| crystal | space group | method | result |
|---|---|---|---|
| Ga4PAs3 | Pmm2 | DFT (PBEsol) | transverse elastic wave velocity in the polycrystal 3.010 km s⁻¹; elastic Debye temperature θD 354.7 K |
| Mg4ZnSe5 | C2/m | r2SCAN meta-GGA | electron effective mass m* 0.31 m_0 |